Computed values

With HSE06, we obtain for Mn on Si's site in beta-Si3N4 (space group P63/m) (charge +1, spin 1, about Cs symmetry, nucleus: N with 1 Mn at 1.77 Å and 2 Si at 1.77 Å, 1.77 Å from the atom with the most spin) an isotropic ¹⁴N hyperfine coupling a of -5.50 MHz, an axial ¹⁴N hyperfine coupling b (A∥ = a + 2b) of -1.67 MHz, a quadrupole coupling eQVzz/h of ¹⁴N of -1.57 MHz, a field-gradient asymmetry η of 0.89, a net spin on the atom (in its Voronoi cell) of -0.004 electrons and a net s spin on the atom (in its PAW sphere) of -0.004 electrons.

Calculations on a pair made of carbon at the nitrogen position and the hydrogen interstitial in 2H-AlN (charge +1, spin 1/2, about Cs symmetry, nucleus: N with 4 Al at 1.84 to 1.92 Å, 3.18 Å from the atom with the most spin) with HSE06 yield an isotropic ¹⁴N hyperfine coupling a of 2.94 MHz, an axial ¹⁴N hyperfine coupling b (A∥ = a + 2b) of 2.72 MHz, a quadrupole coupling eQVzz/h of ¹⁴N of 0.33 MHz, a field-gradient asymmetry η of 0.65, a net spin on the atom (in its Voronoi cell) of 0.048 electrons and a net s spin on the atom (in its PAW sphere) of 0.002 electrons.